3C-SiC (space group F-43m), Li on Si's site, neutral, 3 unpaired electrons by r2SCAN meta-GGA -> Li displacement from the ideal lattice site 0.01 Å
baddeleyite-type HfO2, point defect Li_Hf, defect charge of -3 by r2SCAN meta-GGA -> Li displacement from the ideal lattice site 0.20 Å